Task: estimate the revPBE+D3 result for beryllium (Be) (P6_3/mmc).
Answer: bulk modulus K 140 GPa
In the lab, it shows a bulk modulus of 110 GPa (hcp, 298 K, annealed).